First-principles data

Ni2SnSb (P-6m2) by DFT (PBEsol) => mean density of states in a window of roughly ±0.2 eV centred on E_F 0.491 states/eV per atom, average Fermi velocity 6.571 10⁵ m/s